Computed values

Compound; Symmetry; System; Functional; Remark; ω_max(Γ) [cm-1]; expt.
Cu2O; Pn-3m; +2.4% biaxial strain in the (001) plane, other dimensions held; RPBE; without LO-TO splitting; 536; unstrained Cu2O (Pn-3m): highest zone-centre phonon = 79 meV, or 637 cm⁻¹ (Γ4- (Γ15-) mode)
LiHgC12; P6/mmm; -; PBEsol; without LO-TO splitting; 1411; -
CsCl-type RuSi; Pm-3m; at 3 GPa; PET-MAD-S 1.6 (machine-learned potential); without LO-TO splitting; 258; -
Cr3Si-type Mo3Os; -; -1.2% biaxial strain in the (001) plane; PBEsol; without LO-TO splitting; 306; -
ScIn3O6; P-3m1; -; SevenNet-0+D3(BJ) (machine-learned potential); without LO-TO splitting; 602; -
Pb3Ge5; P3m1; -; PET-MAD-S 1.6 (machine-learned potential); without LO-TO splitting; 260; -
Ru2B3; P63/mmc; +1% biaxial strain in the (0001) plane; PBEsol; without LO-TO splitting; 720; -
Al3As2Sb; I-4m2; -; PBE; without LO-TO splitting; 360; -